Simulation summary

r2SCAN meta-GGA gives CdZnAl₂Ga₂O₈ (C2/m, #12) a calculated band gap of 2.22 eV.